DFT results

Crystal, Space group, Case, Theory, Substitution energy E_sub [eV]
RhTi2N, No. 166, "phosphorus on the nitrogen site (P_N), 1/7 substitution", PET-OMat-S (machine-learned potential), 3.39